Computed values

Crystal  Symmetry  Case  Functional  net magnetic moment μ [μ_B/atom]
TiCrO4  Pmn21  +2.25% shear strain between [010] and [001]  DFT (PBE)  0.33